Formula & Space group & Functional & Width of hyperbolic range [eV] & Mean interband ε2 from 800 to 2500 nm \\
\hline
CuAgF₄ & No. 140 & r²SCAN+U & 0.00 & 4.0 \\